DFT results

formula; space group; case; method; remark; result
rutile SnO2; P42/mnm; Ta on Sn's site next to a vacancy of Sn, in its lowest form at each charge; HSE06; not checked against measurements; "minimum principal component of the elastic dipole tensor, charge state -3, Fermi level at the valence band maximum (positive for expansion) 5.8 eV; middle eigenvalue of the elastic dipole tensor, charge state -3, EF at the valence band maximum (positive for lattice expansion) 10.7 eV; elastic dipole tensor, max. principal value (q = -3, EF at VBM, > 0 for expansion) 11.7 eV"
cubic MgO; Fm-3m; B(Mg)–Al(Mg) center, ground-state structure at each charge state q; DD-r2SCAN; "the supercell may bias an open shell's anisotropy; not checked against measurements"; "minimum principal component of the elastic dipole tensor, charge state +1, Fermi level at the valence band maximum (positive for expansion) -8.4 eV; middle eigenvalue of the elastic dipole tensor, charge state +1, EF at the valence band maximum (positive for lattice expansion) -4.8 eV; elastic dipole tensor, max. principal value (q = +1, EF at VBM, > 0 for expansion) 4.8 eV"
sapphire (Al2O3); -; Si(Al)–N(O) center, ground-state structure at each charge state q; r²SCAN; "the supercell may bias an open shell's anisotropy; not checked against measurements"; "minimum principal component of the elastic dipole tensor, charge state +1, Fermi level at the valence band maximum (positive for expansion) -4.7 eV; middle eigenvalue of the elastic dipole tensor, charge state +1, EF at the valence band maximum (positive for lattice expansion) -2.2 eV; elastic dipole tensor, max. principal value (q = +1, EF at VBM, > 0 for expansion) 5.2 eV"
wurtzite GaN; P63mc; Li on Ga's site next to S on N's site, in its lowest form at each charge; HSEsol; not checked against measurements; "P_min (q = 0), lowest principal value of the elastic dipole tensor Pij (P > 0 for expansion) 11.6 eV; intermediate eigenvalue of the elastic dipole tensor in charge state 0 (positive for lattice expansion) 15.7 eV; P1 in the 0 charge state (elastic dipole principal values ordered P1 ≥ P2 ≥ P3, positive for dilatation of the crystal) 16.9 eV"
4H-SiC; -; Sc(Si)–P(C) center, ground-state structure at each charge state q; HSE06; not checked against measurements; "minimum principal component of the elastic dipole tensor, charge state +1, Fermi level at the valence band maximum (positive for expansion) 15.5 eV; middle eigenvalue of the elastic dipole tensor, charge state +1, EF at the valence band maximum (positive for lattice expansion) 34.5 eV; elastic dipole tensor, max. principal value (q = +1, EF at VBM, > 0 for expansion) 35.0 eV"
hexagonal La2O3; P-3m1; Hf on La's site next to a vacancy of O, in its lowest form at each charge; DD-r2SCAN; "the supercell may bias an open shell's anisotropy; not checked against measurements"; "minimum principal component of the elastic dipole tensor, charge state +2, Fermi level at the valence band maximum (positive for expansion) -13.8 eV; middle eigenvalue of the elastic dipole tensor, charge state +2, EF at the valence band maximum (positive for lattice expansion) -13.7 eV; elastic dipole tensor, max. principal value (q = +2, EF at VBM, > 0 for expansion) -1.9 eV"
m-HfO2; -; Cu(i)–Ca(Hf) center, ground-state structure at each charge state q; r²SCAN; "the supercell may bias an open shell's anisotropy; not checked against measurements"; "P_min (q = 0), lowest principal value of the elastic dipole tensor Pij (P > 0 for expansion) 8.9 eV; intermediate eigenvalue of the elastic dipole tensor in charge state 0 (positive for lattice expansion) 14.5 eV; P1 in the 0 charge state (elastic dipole principal values ordered P1 ≥ P2 ≥ P3, positive for dilatation of the crystal) 21.2 eV"
cubic Sc2O3; Ia-3; V(O)–N(O) center, ground-state structure at each charge state q; HSE06; not checked against measurements; "minimum principal component of the elastic dipole tensor, charge state -1, Fermi level at the valence band maximum (positive for expansion) 2.9 eV; middle eigenvalue of the elastic dipole tensor, charge state -1, EF at the valence band maximum (positive for lattice expansion) 3.3 eV; elastic dipole tensor, max. principal value (q = -1, EF at VBM, > 0 for expansion) 5.0 eV"
m-ZrO2; -; Mg(Zr)–Cl(O) center, ground-state structure at each charge state q; HSE06; "the supercell may bias an open shell's anisotropy; unreliable, as a carrier is only weakly bound; not checked against measurements"; "minimum principal component of the elastic dipole tensor, charge state -2, Fermi level at the valence band maximum (positive for expansion) 3.0 eV; middle eigenvalue of the elastic dipole tensor, charge state -2, EF at the valence band maximum (positive for lattice expansion) 13.4 eV; elastic dipole tensor, max. principal value (q = -2, EF at VBM, > 0 for expansion) 18.0 eV"
diamond (C); -; Sn(C)–O(C) center, ground-state structure at each charge state q; DD-r2SCAN; -; "minimum principal component of the elastic dipole tensor, charge state +1, Fermi level at the valence band maximum (positive for expansion) 35.0 eV; middle eigenvalue of the elastic dipole tensor, charge state +1, EF at the valence band maximum (positive for lattice expansion) 52.1 eV; elastic dipole tensor, max. principal value (q = +1, EF at VBM, > 0 for expansion) 73.5 eV"
beta-Ga2O3; C2/m; Fe on Ga's site next to Ge on Ga's site, in its lowest form at each charge; r²SCAN; "the supercell may bias an open shell's anisotropy; not checked against measurements"; "P_min (q = 0), lowest principal value of the elastic dipole tensor Pij (P > 0 for expansion) 2.8 eV; intermediate eigenvalue of the elastic dipole tensor in charge state 0 (positive for lattice expansion) 4.3 eV; P1 in the 0 charge state (elastic dipole principal values ordered P1 ≥ P2 ≥ P3, positive for dilatation of the crystal) 5.4 eV"
cubic GaP; -; Zn(Ga)–S(P) center, ground-state structure at each charge state q; r²SCAN; not checked against measurements; "P_min (q = 0), lowest principal value of the elastic dipole tensor Pij (P > 0 for expansion) -0.3 eV; intermediate eigenvalue of the elastic dipole tensor in charge state 0 (positive for lattice expansion) 0.0 eV; P1 in the 0 charge state (elastic dipole principal values ordered P1 ≥ P2 ≥ P3, positive for dilatation of the crystal) 0.0 eV"
Si-I; -; O(i)–Pt(Si) center, ground-state structure at each charge state q; DD-r2SCAN; -; "minimum principal component of the elastic dipole tensor, charge state -1, Fermi level at the valence band maximum (positive for expansion) -3.1 eV; middle eigenvalue of the elastic dipole tensor, charge state -1, EF at the valence band maximum (positive for lattice expansion) 2.1 eV; elastic dipole tensor, max. principal value (q = -1, EF at VBM, > 0 for expansion) 19.7 eV"
alpha-quartz GeO2; -; Y(Ge)–F(O) center, ground-state structure at each charge state q; HSE06; not checked against measurements; "P_min (q = 0), lowest principal value of the elastic dipole tensor Pij (P > 0 for expansion) 2.1 eV; intermediate eigenvalue of the elastic dipole tensor in charge state 0 (positive for lattice expansion) 5.9 eV; P1 in the 0 charge state (elastic dipole principal values ordered P1 ≥ P2 ≥ P3, positive for dilatation of the crystal) 8.7 eV"
cubic InP; F-43m; point defect Ag(In), ground-state structure at each charge state q; HSE06; -; "minimum principal component of the elastic dipole tensor, charge state -1, Fermi level at the valence band maximum (positive for expansion) -6.0 eV; middle eigenvalue of the elastic dipole tensor, charge state -1, EF at the valence band maximum (positive for lattice expansion) 0.0 eV; elastic dipole tensor, max. principal value (q = -1, EF at VBM, > 0 for expansion) 0.0 eV"
beta-Si3N4; -; Ti(Si)–Si(N) center, ground-state structure at each charge state q; HSE06; not checked against measurements; "minimum principal component of the elastic dipole tensor, charge state +1, Fermi level at the valence band maximum (positive for expansion) 16.4 eV; middle eigenvalue of the elastic dipole tensor, charge state +1, EF at the valence band maximum (positive for lattice expansion) 24.5 eV; elastic dipole tensor, max. principal value (q = +1, EF at VBM, > 0 for expansion) 43.7 eV"
ZB GaAs; -; H(i)–Zn(Ga) center, ground-state structure at each charge state q; HSE06; -; "P_min (q = 0), lowest principal value of the elastic dipole tensor Pij (P > 0 for expansion) 4.0 eV; intermediate eigenvalue of the elastic dipole tensor in charge state 0 (positive for lattice expansion) 4.0 eV; P1 in the 0 charge state (elastic dipole principal values ordered P1 ≥ P2 ≥ P3, positive for dilatation of the crystal) 6.1 eV"
tetragonal HfSiO4; I41/amd; V(Si)–Ti(Hf) center, ground-state structure at each charge state q; HSE06; "the supercell may bias an open shell's anisotropy; not checked against measurements"; "minimum principal component of the elastic dipole tensor, charge state -1, Fermi level at the valence band maximum (positive for expansion) 0.2 eV; middle eigenvalue of the elastic dipole tensor, charge state -1, EF at the valence band maximum (positive for lattice expansion) 5.6 eV; elastic dipole tensor, max. principal value (q = -1, EF at VBM, > 0 for expansion) 8.9 eV"
zircon-type ZrSiO4; -; F(O)–Al(Si) center, ground-state structure at each charge state q; HSEsol; "the supercell may bias an open shell's anisotropy; not checked against measurements"; "minimum principal component of the elastic dipole tensor, charge state -1, Fermi level at the valence band maximum (positive for expansion) 10.2 eV; middle eigenvalue of the elastic dipole tensor, charge state -1, EF at the valence band maximum (positive for lattice expansion) 12.2 eV; elastic dipole tensor, max. principal value (q = -1, EF at VBM, > 0 for expansion) 18.8 eV"
Ge-I; -; H(i)–V(Ge) center, ground-state structure at each charge state q; HSE06; -; "P_min (q = 0), lowest principal value of the elastic dipole tensor Pij (P > 0 for expansion) -13.6 eV; intermediate eigenvalue of the elastic dipole tensor in charge state 0 (positive for lattice expansion) -2.7 eV; P1 in the 0 charge state (elastic dipole principal values ordered P1 ≥ P2 ≥ P3, positive for dilatation of the crystal) 3.7 eV"
bixbyite In2O3; Ia-3; Ga on In's site next to interstitial O, in its lowest form at each charge; DD-r2SCAN; "the supercell may bias an open shell's anisotropy; not checked against measurements"; "minimum principal component of the elastic dipole tensor, charge state +1, Fermi level at the valence band maximum (positive for expansion) -2.6 eV; middle eigenvalue of the elastic dipole tensor, charge state +1, EF at the valence band maximum (positive for lattice expansion) 0.5 eV; elastic dipole tensor, max. principal value (q = +1, EF at VBM, > 0 for expansion) 5.9 eV"
C-type Y2O3; -; point defect In(i), in the most stable geometry along its diffusion pathway; r²SCAN; not checked against measurements; "minimum principal component of the elastic dipole tensor, charge state +1, Fermi level at the valence band maximum (positive for expansion) 14.3 eV; middle eigenvalue of the elastic dipole tensor, charge state +1, EF at the valence band maximum (positive for lattice expansion) 14.3 eV; elastic dipole tensor, max. principal value (q = +1, EF at VBM, > 0 for expansion) 24.5 eV"
HfZrO4; Pc; Ta(Hf)–Sc(Hf) center, ordered alloy, lowest-energy configuration for each charge state; HSE06; not checked against measurements; "P_min (q = 0), lowest principal value of the elastic dipole tensor Pij (P > 0 for expansion) -6.2 eV; intermediate eigenvalue of the elastic dipole tensor in charge state 0 (positive for lattice expansion) -4.3 eV; P1 in the 0 charge state (elastic dipole principal values ordered P1 ≥ P2 ≥ P3, positive for dilatation of the crystal) -2.5 eV"
wurtzite ZnO; P63mc; Se on O's site, in its lowest form at each charge; r²SCAN; not checked against measurements; "P_min (q = 0), lowest principal value of the elastic dipole tensor Pij (P > 0 for expansion) 14.3 eV; intermediate eigenvalue of the elastic dipole tensor in charge state 0 (positive for lattice expansion) 14.3 eV; P1 in the 0 charge state (elastic dipole principal values ordered P1 ≥ P2 ≥ P3, positive for dilatation of the crystal) 14.7 eV"